First-principles data

[HSE06@PBE] Ga2AlAs3 (P6_3mc): calculated band gap = 1.20 eV
[MS2] GaAlBN3 (P3m1): calculated band gap = 3.45 eV